We ran r²SCAN on CaBi2O6 in P-31m and found that its electronic part of the relative permittivity at the r²SCAN level is 4.28. When TlSbP2S6 in P21 is calculated with r2SCAN, static, by perturbation theory, the powder average of the second-order non-linear coefficient d at zero frequency is 17.19 pm/V and the maximum co-polarised NLO coefficient d in the static limit is 33.12 pm/V. We ran r²SCAN on the (01-13) surface of BaCaMg4Bi4 in P-3m1 and found that its surface energy per unit area is 0.49 J m-2. We ran r2SCAN+rVV10 on SnBi in Fm-3m and found that its computed band gap is 0.00 eV.